DFT results

PBEsol run on zinc silicon nitride (#160), -4.5% isotropic strain within the (0001) plane finished: calculated smallest direct gap = 0.911 eV
PBEsol run on NaLi₂As (#225) finished: volume = 16.2 Å³ per atom
PET-OMAD-S (machine-learned potential) run on D022 niobium trialuminide (remark: without LO-TO splitting) finished: highest zone-center phonon = 337 cm⁻¹
PBEsol run on rhombohedral aluminium carbide, at 2 gigapascals finished: lowest optical phonon at the zone centre (negative if imaginary) = 167.5 cm⁻¹, mean lattice thermal conductivity at 300 K = 27.80 W/(m K), lattice thermal conductivity across the c axis at 300 K = 28.85 W/(m K), lattice thermal conductivity along the c axis at 300 K = 25.72 W/(m K), mean lattice thermal conductivity at 300 K with a single isotope of each element = 27.85 W/(m K)
PBEsol run on NbTiMo (#107) (remark: without LO-TO splitting) finished: highest zone-center phonon = 237 cm⁻¹
LDA run on face-centered cubic elemental silver, -0.75% isotropic strain within the (001) plane finished: density of states within about 0.2 eV of the Fermi level = 0.250 states/eV per atom, mean Fermi velocity = 14.76 10⁵ m/s, Drude plasma energy (mean over directions) = 9.460 eV, Drude plasma energy (in the basal plane) = 9.452 eV, Drude plasma energy (along c) = 9.477 eV, resistivity times mean free path, ρλ (mean over directions) = 8.216 10⁻¹⁶ Ω m²; vs experiment: unstrained Ag (Fm-3m): plasma energy 9.1 eV (Drude, interband term separate), plasma energy 9.2 eV (Drude fit with constant interband permittivity), plasma energy 9.2 eV (optical constants)
AM05 run on ScAlN2 (P3m1), +2.4% biaxial strain in the (0001) plane finished: lowest optical phonon at the zone centre (negative if imaginary) = 232.9 cm⁻¹
PBEsol run on CaCdO₂ (#123) finished: shear modulus (Hill average) = 66.31 GPa, Young's modulus (Hill average) = 169.7 GPa, highest zone-centre vibration of the computed cell = 396.2 cm⁻¹, energy of mixing from CdO and CaO in the Fm-3m structure = -18.50 meV/atom, Poisson's ratio (Hill average) = 0.279, longitudinal speed of sound in a polycrystal = 6.126 km/s